Calculated properties

When Au5LuY2 (Amm2, No. 38) is calculated with DFT-r2SCAN (remark: doubtful: the cell and its end members may not have kept one structure), the Y3Au5–Lu3Au5 mixing energy (P-62m endmembers as reference) is -2.124 meV per atom.